Simulation summary

At the r²SCAN level, the MoFe$_3$Al$_6$Si$_2$(01$\bar{1}$2) surface in R$\bar{3}$m, #166 shows a specific surface energy of 1.57 J/m^2. According to r²SCAN, the (111) surface of ZrRuSe in F-43m has a specific surface energy of 1.49 J/m^2. According to r²SCAN, the (210) surface of Sc2NiCu in P21/m (no spin) has a specific surface energy of 1.45 J/m^2. According to r²SCAN+rVV10, the Ra$_2$Ba$_4$Au$_3$Sb$_3$(01$\bar{1}$2) surface in P$\bar{3}$m1, #164 has a specific surface energy of 0.60 J/m^2. At the r²SCAN+rVV10 level, the (001) surface of Fe7Ge in C2/m shows a specific surface energy of 2.50 J/m^2. According to r²SCAN, the (001) surface of LiCa2NiN2 in P42/mnm has a specific surface energy of 1.19 J/m^2. At the r²SCAN+U level, the (110) surface of MnGeO4 in I41md shows a specific surface energy of 1.34 J/m^2. According to r²SCAN, the FeCo$_3$Ni$_2$(11$\bar{2}$0) surface in P$\bar{6}$2m, #189 has a specific surface energy of 2.32 J/m^2.